DFT results

## IrB3 (space group P63/mmc), neutral B vacancy (4-fold site), 32-atom cell
LDA results
near-Fermi-level density of states (DOS, window half-width ≈ 0.4 eV): 0.447 states/eV per atom

## Bi$_3$ScBa$_4$O$_{12}$ (space group Im-3m, cubic), point defect In$_\text{Bi}$, 1 in 6
GGA-PBEsol results
remark: doubtful: the cells may differ in a second way, such as a distortion that only some of them made, so their differences needn't come from the stated change
near-Fermi-level density of states (DOS, window half-width ≈ 0.4 eV): 0.088 states/eV per atom